{"formula": "Cl-doped Σ17(530)[001] symmetric tilt grain boundary in bcc W", "case": "substituting for W, 1.14 solute atoms per nm²", "xc": "r2SCAN", "shortest Cl-W distance [Å]": 2.38, "Bader charge of the Cl solute [e]": -0.85, "expansion normal to the boundary, relative to the clean one [Å]": -0.02}